First-principles data

Task: estimate the r2SCAN+rVV10 result for orthorhombic GeF2 (P212121, no. 19).
Answer: calculated E_gap 4.43 eV

Q: What does r2SCAN with the RPA's correction give for a neutral N vacancy (V_N) in cubic Ti3AlN4 (Pm-3m, no. 221)?
A: The N vacancy formation energy with RPA correction is 2.50 eV.

Q: What does DFT-r2SCAN give for tetragonal Rh2DyB2 (I4/mmm, no. 139)?
A: The density is 9.56 g/cm³, the energy relative to the most stable decomposition products is 41 meV per atom and the total DOS at the Fermi energy is 0.25 per eV per atom.

Q: What does r2SCAN+rVV10 give for monoclinic SrN2O6 (P21/c, no. 14)?
A: The B_0 is 31 GPa.
In the lab, SrN2O6 (phase not stated) shows a bulk modulus of 33.7 GPa (293 K, from single-crystal elastic constants).

Task: estimate the DFT-r2SCAN result for an interstitial He atom (He_i) in monoclinic Ta2HfYb2C5 (P2/m, no. 10).
Answer: He binding energy (one added atom) -0.96 eV, relaxation volume of one He interstitial 3.6 Å3 and net spin moment change of the simulation cell after inserting one helium atom 0.00 μ_B

Q: What does DFT-HSE06 give for orthorhombic Ta2SrN4 (Cmcm, no. 63)?
A: The calculated minimum vertical gap between the valence and conduction bands is 1.37 eV and the calculated band-gap energy (incl. SOC) is 1.10 eV.

Task: estimate the DFT-r2SCAN result for tetragonal ZnCoFe10 (P4/mmm, no. 123).
Answer: ΔE_f -0.03 eV per atom

Q: What does DFT-r2SCAN give for orthorhombic Zr6Ge2Si9P (Cmcm, no. 63)?
A: The calculated E_gap is 0.00 eV.

Task: estimate the DFT-r2SCAN result for a (100)-oriented surface of tetragonal CaLi8 (I4/mmm, no. 139).
Answer: surface energy per unit area 0.48 J/m2

Q: What does r2SCAN+rVV10 give for the (001) surface of La2PtSb2 (I-42d)?
A: The WF is 3.79 eV.

Q: What does r2SCAN+rVV10 give for trigonal Hf20CsC16Sb8 (P-3m1, no. 164)?
A: The magnetic moment is 0.00 Bohr magnetons per atom.

Q: What does DFT-r2SCAN give for tetragonal Zn2Be2Ni4Si (I4mm, no. 107) (remark: the magnetic order is undecided)?
A: The magnetic moment is 0.00 Bohr magnetons per atom.

Task: estimate the DFT-r2SCAN result for a (230)-oriented surface of monoclinic NbO2 (P21/c, no. 14).
Answer: surface energy per unit area 1.18 J/m2

Task: estimate the r2SCAN+rVV10 result for orthorhombic In3Bi2S7 (Cmc21, no. 36).
Answer: G 16 GPa and Young's modulus 44 GPa

Q: What does r2SCAN+rVV10 give for BaSrZnTeO6 (R-3)?
A: The B_0 is 124 GPa.

Q: What does DD-r2SCANH with spin-orbit coupling give for tetragonal ZnSi3C2N2 (P-4m2, no. 115)?
A: The calculated E_gap is 3.44 eV.

Task: estimate the DFT-r2SCAN result for V5O9 (P-1) (remark: the magnetic order is undecided).
Answer: maximum atomic magnetic moment μ_max 1.18 μ_B, μ_0M 0.54 T, abs((N_↑ − N_↓)/(N_↑ + N_↓)) at E_F 100 % and lowest energy among non-FM spin configurations, referenced to FM 4 meV per magnetic atom

Q: What does DD-r2SCANH give for monoclinic CaLiB9 (C2/m, no. 12)?
A: The smallest vertical gap relative to the band gap E_g, both from DD-r2SCANH is 0.00 eV.

Task: estimate the DFT-r2SCAN result for a (001)-oriented surface of monoclinic Au3Pt13Zr4 (C2/m, no. 12).
Answer: WF 5.09 eV

Task: estimate the DFT-r2SCAN result for cubic Cr4AlCuTe8 (F-43m, no. 216).
Answer: density 5.97 g/cm³, energy relative to the most stable decomposition products -2 meV per atom and atomisation energy per atom 3.28 eV per atom

Task: estimate the DFT-r2SCAN result for a (110)-oriented surface of orthorhombic Cu4ThLi (Cmmm, no. 65).
Answer: surface energy per unit area 1.21 J/m2

Task: estimate the the study of adsorption in HSE06+D4 (starting from r2SCAN's structures) result for the (111) surface of cubic Sc2O3 (Ia-3) (slab: large).
Answer: HSE06-D4 adsorption energy of OH 1.17 eV

Task: estimate the DFT-HSE06 result for Hf7Pd8Sn4Sb4 (I-4m2).
Answer: calculated band-gap energy (incl. SOC) 0.76 eV

Task: estimate the r2SCAN+U result for monoclinic USbO5 (C2/c, no. 15).
Answer: maximum atomic magnetic moment μ_max 0.84 μ_B, μ_0M 0.00 T and lowest energy among non-FM spin configurations, referenced to FM -1 meV per magnetic atom